HSE (32% exact exchange) defect energies with charge neutrality run on Si-doped AlGaN (80% Al, [Si] = 10^19.5 cm⁻³) grown at 900 °C with Δμ(N) = −0.75 eV finished: log10 of the free electron concentration in cm⁻³ = 15.33, supersaturation of the n-type dopant = 0.509 eV
r2SCAN (Freysoldt) run on Si-doped AlGaN (28% Al, [Si] = 10^19.5 cm⁻³) grown at 1050 °C with Δμ(N) = −1 eV finished: log10 of the free electron concentration in cm⁻³ = 19.50, log10 of the cation vacancy concentration in cm⁻³, including vacancies in complexes = 16.84, supersaturation of the n-type dopant = 0.343 eV
r2SCAN (Freysoldt) run on Si-doped AlGaN (88.5% Al, [Si] = 10^17.5 cm⁻³) grown at 1300 °C with Δμ(N) = −1 eV finished: log10 of the free electron concentration in cm⁻³ = 17.28, log10 of the fixed negative charge density in cm⁻³ = 16.7, supersaturation of the n-type dopant = -0.342 eV
r2SCAN (Freysoldt) run on Si-doped AlGaN (90% Al, [Si] = 10^18.7 cm⁻³) grown at 1120 °C with Δμ(N) = −0.18 eV finished: log10 of the free electron concentration in cm⁻³ = 16.15, supersaturation of the n-type dopant = 0.253 eV
r2SCAN (Freysoldt) run on Si-doped AlGaN (32% Al, [Si] = 10^17.9 cm⁻³) grown at 1050 °C with Δμ(N) = −0.5 eV finished: log10 of the free electron concentration in cm⁻³ = 17.74, log10 of the cation vacancy concentration in cm⁻³, including vacancies in complexes = 9.818, supersaturation of the n-type dopant = -0.319 eV
HSE (32% exact exchange) defect energies with charge neutrality run on 10^19.1 cm⁻³ Si in AlGaN with 81% Al, grown at 1050 °C and Δμ(N) = −0.3 eV finished: log10 of the free electron concentration in cm⁻³ = 15.61, supersaturation of the n-type dopant = 0.403 eV
r2SCAN (Freysoldt) run on 10^17.9 cm⁻³ Si in AlGaN with 55% Al, grown at 1050 °C and Δμ(N) = −0.5 eV finished: log10 of the free electron concentration in cm⁻³ = 17.71, log10 of the cation vacancy concentration in cm⁻³, including vacancies in complexes = 14.70, supersaturation of the n-type dopant = 0.0566 eV